{"formula": "CaAu2GaAl", "sg": "I-4m2, No. 119", "case": "on the lattice of CaZn2GaAl", "xc": "PBEsol", "ρλ figure of merit for c-axis transport [10⁻¹⁶ Ω m²]": 12.41}
{"formula": "Ta2Co", "sg": "I4/mcm", "xc": "r²SCAN", "ρλ figure of merit for c-axis transport [10⁻¹⁶ Ω m²]": 12.62}